First-principles data

- Pb₀.₇₅₆Ge₀.₂₄₄Se (Fm3̄m, #225), configurationally random alloy: r2SCAN+rVV10 (remark: The cell didn't keep the structure that is given, since the atoms of one kind of site moved 0.10 Å together, so its values are those of a distorted form) average length of the lead–selenium bonds in this structure 3.07 Å, average length of the germanium–selenium bonds in this structure 2.95 Å
- Sr2Mg0.75Ca0.25WO6 (I4/m), random alloy: DFT (r2SCAN) (remark: The cell didn't keep the structure that is given, since the atoms of one kind of site moved 0.30 Å together, so its values are those of a distorted form) average length of the magnesium–oxygen bonds in this structure 2.09 Å, average length of the calcium–oxygen bonds in this structure 2.23 Å
- V₀.₇₅Ir₀.₂₅O₂ (Pmma, #51), configurationally random alloy: r2SCAN+U (remark: The cell didn't keep the structure that is given, since the atoms of one kind of site moved 0.10 Å together, so its values are those of a distorted form) average length of the vanadium–oxygen bonds in this structure 1.94 Å, average length of the iridium–oxygen bonds in this structure 1.97 Å
- BN₀.₉₂₉As₀.₀₇₁ (P6₃/mmc, #194), configurationally random alloy: r2SCAN+rVV10 (remark: The cell didn't keep the structure that is given, since its atoms moved up to 2.0 Å from their sites and it was strained by 18%, so its values are those of a distorted form) average length of the boron–nitrogen bonds in this structure 1.45 Å, average length of the boron–arsenic bonds in this structure 1.97 Å
- In₀.₆₂₅V₀.₃₇₅N (P6₃mc, #186), configurationally random alloy: DFT (r2SCAN) (remark: The cell didn't keep the structure that is given, since its atoms moved up to 0.9 Å from their sites, so its values are those of a distorted form) average length of the indium–nitrogen bonds in this structure 2.21 Å, average length of the vanadium–nitrogen bonds in this structure 1.95 Å
- Mn₀.₇₃₃Ga₀.₂₆₇Ni (Pm3̄m, #221), configurationally random alloy: DFT (r2SCAN) (remark: The cell didn't keep the structure that is given, since it was strained by 5%, so its values are those of a distorted form) average length of the manganese–nickel bonds in this structure 2.52 Å, average length of the gallium–nickel bonds in this structure 2.51 Å
- Pb₀.₇₃₃Rh₀.₂₆₇Se (Fm3̄m, #225), configurationally random alloy: r2SCAN+rVV10 (remark: The cell didn't keep the structure that is given, since its atoms moved up to 1.4 Å from their sites and it was strained by 7%, so its values are those of a distorted form) average length of the lead–selenium bonds in this structure 3.14 Å, average length of the rhodium–selenium bonds in this structure 2.72 Å
- Mg₀.₇₅₄Sn₀.₂₄₆O (Fm3̄m, #225), configurationally random alloy: DFT (r2SCAN) (remark: The cell didn't keep the structure that is given, since its atoms moved up to 1.7 Å from their sites and it was strained by 6%, so its values are those of a distorted form) average length of the magnesium–oxygen bonds in this structure 2.29 Å, average length of the tin–oxygen bonds in this structure 2.69 Å
- Ge₀.₇₃₃In₀.₂₆₇Te (Fm3̄m, #225), configurationally random alloy: r2SCAN+rVV10 (remark: The cell didn't keep the structure that is given, since the atoms of one kind of site moved 0.13 Å together, so its values are those of a distorted form) average length of the germanium–tellurium bonds in this structure 3.02 Å, average length of the indium–tellurium bonds in this structure 3.09 Å
- SrHf0.125Sn0.875O3 (I4/mcm), random alloy: DFT (r2SCAN) (remark: The cell didn't keep the structure that is given, since the atoms of one kind of site moved 0.32 Å together, so its values are those of a distorted form) average length of the hafnium–oxygen bonds in this structure 2.07 Å, average length of the tin–oxygen bonds in this structure 2.06 Å
- (Bi₀.₉₄₄₅Au₀.₀₅₅₅)₂Se₃ (R3̄m, #166), configurationally random alloy: r2SCAN+rVV10 (remark: The cell didn't keep the structure that is given, since its atoms moved up to 1.3 Å from their sites, so its values are those of a distorted form; Its Au was calculated without spin, though such an ion may have a moment. In our three tests the state with spin was the lower, so these values may be a wrong state's) average length of the bismuth–selenium bonds in this structure 2.96 Å, average length of the gold–selenium bonds in this structure 3.25 Å
- Gd₃Nb₀.₅Sb₀.₅O₇ (Cmcm, #63), configurationally random alloy: DFT (r2SCAN) (remark: The cell didn't keep the structure that is given, since the atoms of one kind of site moved 0.18 Å together, so its values are those of a distorted form) average length of the niobium–oxygen bonds in this structure 1.99 Å, average length of the antimony–oxygen bonds in this structure 1.98 Å
- Al1.5Y0.5O3 (R-3c), random alloy: DFT (r2SCAN) (remark: The cell didn't keep the structure that is given, since its atoms moved up to 1.3 Å from their sites, so its values are those of a distorted form) average length of the aluminum–oxygen bonds in this structure 2.00 Å, average length of the yttrium–oxygen bonds in this structure 2.34 Å